Calculated properties

## Cd3Zn5O8 [P3m1, no. 156], point defect Al_Zn (site 5 of 5), 1 in 15
HSE06 results
substitutional energy: -3.19 eV

## Ta3W4Cr [P4/mmm, no. 123], point defect Mn_Cr, 1 in 4
rSCAN results
N(E) within ~0.4 eV of EF: 0.531 states/eV per atom